DFT results

Within r²SCAN, monoclinic YBC [#12] is found to have a ρλ product along the least favorable axis of 26.1 ×10⁻¹⁶ Ω m².
Within r²SCAN, monoclinic Mo₂V₂C₃ [#12] is found to have a ρλ product along the least favorable axis of 16.3 ×10⁻¹⁶ Ω m².
tetragonal InPd₂Pr₂ [#127] was studied in r²SCAN, where its ρλ product along the least favorable axis equals 19.8 ×10⁻¹⁶ Ω m².
Within r²SCAN, monoclinic PdNi₃TiHf₂As₄ [#6] is found to have a ρλ product along the least favorable axis of 186 ×10⁻¹⁶ Ω m².
rhombohedral Ga₂Pd₂Mg₂Ba [#166] was studied in r²SCAN, where its ρλ product along the least favorable axis equals 28.5 ×10⁻¹⁶ Ω m² and its current spin polarization equals -1 %.
Within r2SCAN+rVV10, AuAsTe [Ima2] is found to have a ρλ product along the least favorable axis of 57.4 ×10⁻¹⁶ Ω m².
trigonal Ga₂NbTi₃N₂ [#156] was studied in r²SCAN, where its ρλ product along the least favorable axis equals 28.7 ×10⁻¹⁶ Ω m².
Y3Pd8Zn [R3m] was studied in r²SCAN, where its ρλ product along the least favorable axis equals 23.4 ×10⁻¹⁶ Ω m².